Compound  System  Functional  Remark  Adsorption energy before reaction (negative if bound) [eV]  Reaction energy from separated reactants to product [eV]
otherwise H-passivated Si(001)-2×1 surface with rebonded SB steps  reaction SiH3Cl(g) → SiH3* + Cl* (dissociative adsorption) at the two atoms of the upper terrace's last dimer (bare Si and bare Si), 4.73 nm² slab cell  r²SCAN+rVV10  not checked against measurements  -0.28  -2.33